Simulation summary

| Formula | Method | Remark | Result |
|---|---|---|---|
| ErSb(100)/LiAlSi(110) | r²SCAN+rVV10 | this method failed a lab check: work of separation | ideal work of separation 0.86 J/m² |
| Te(10-10)/GeS(100) | r²SCAN+rVV10 | - | ideal work of separation 0.32 J/m²; minimum atom–atom distance between film and substrate 3.43 angstrom; interface dipole (ID) -0.01 eV |
| Bi₂O₃(11-1)/YOF(0001) | r²SCAN+rVV10 | - | ideal work of separation 0.45 J/m²; minimum atom–atom distance between film and substrate 2.56 angstrom; interface dipole (ID) -0.47 eV |
| Pm-3n Mo3Ge(110) on I-42d AgAlTe2(110) | r²SCAN+rVV10 | this method failed a lab check: work of separation | ideal work of separation 2.64 J/m² |
| Bi₂Ti₄O₁₁(201)/DyCl₃(001) | r²SCAN+rVV10 | - | ideal work of separation 0.48 J/m²; minimum atom–atom distance between film and substrate 2.13 angstrom; interface dipole (ID) -0.39 eV |
| cubic GaN(100)/RuTe₂(100) | r²SCAN+rVV10 | - | ideal work of separation 2.44 J/m²; minimum atom–atom distance between film and substrate 2.12 angstrom; interface dipole (ID) 2.12 eV |
| KPrO₂(0001)/hexagonal MoTe₂(0001) | r²SCAN+rVV10 | - | ideal work of separation 0.28 J/m²; minimum atom–atom distance between film and substrate 3.71 angstrom; interface dipole (ID) -2.47 eV |
| HfW₂(111)/FeSe₂(010) | r²SCAN+rVV10 | this method failed a lab check: work of separation | ideal work of separation 3.49 J/m² |
| Cu(111)/Mn5Si3-type Ti₅Si₃(10−10) interface | r²SCAN+rVV10 | - | ideal work of separation 3.42 J/m²; work of adhesion (limited to the metal's work of cohesion) 3.42 J/m²; equilibrium contact angle 33 °; interface spacing 1.89 angstrom |
| Ru(10-10)/Ti(10-11) | r²SCAN+rVV10 | - | ideal work of separation 6.04 J/m²; minimum atom–atom distance between film and substrate 2.41 angstrom; Φ(Ru) − Φ(Ti) 0.88 eV |
| NiSi(011)/NiSb(10-10) | r²SCAN+rVV10 | - | ideal work of separation 2.36 J/m²; minimum atom–atom distance between film and substrate 2.30 angstrom; Φ(NiSi) − Φ(NiSb) 0.03 eV |
| WC(11-20)/As(0001) | r²SCAN+rVV10 | - | ideal work of separation 2.05 J/m²; minimum atom–atom distance between film and substrate 1.92 angstrom; Φ(WC) − Φ(As) 0.31 eV |
| Ba₃P₂O₈(01-15)/AlGa₃N₄(010) [wurtzite (11-20)] | r²SCAN+rVV10 | - | ideal work of separation 0.95 J/m²; minimum atom–atom distance between film and substrate 1.82 angstrom; interface dipole (ID) -1.22 eV |
| Sr₃As₄(010)/CsPbCl₃(110) | r²SCAN+rVV10 | - | ideal work of separation 0.84 J/m²; minimum atom–atom distance between film and substrate 2.78 angstrom; interface dipole (ID) -1.08 eV |
| Cr(110) on LiTaO3(10−10) (lithium niobate structure) | r²SCAN+rVV10 | this method failed a lab check: a work of adhesion's change between two substrates | ideal work of separation 1.88 J/m²; work of adhesion (limited to the metal's work of cohesion) 1.88 J/m²; equilibrium contact angle 114 ° |
| HoAs(100)/AlB2-type YSi₂(10-10) | r²SCAN+rVV10 | - | ideal work of separation 1.03 J/m²; minimum atom–atom distance between film and substrate 2.80 angstrom; Φ(HoAs) − Φ(YSi₂) -0.59 eV |